Calculated properties

| Crystal | Symmetry | Case | Method | Median heat-carrier MFP [nm] | κ-weighted median phonon speed [km s⁻¹] | Median phonon lifetime (heat-carrying modes) [ps] |
|---|---|---|---|---|---|---|
| Bi4Ni4Zr3 | I-42m | at T = 600 K | r2SCAN meta-GGA | 47 | 2.2 | 21 |
| Fe4MnZnO8 | F-43m | at T = 600 K | r²SCAN+U | 60 | 3.5 | 14 |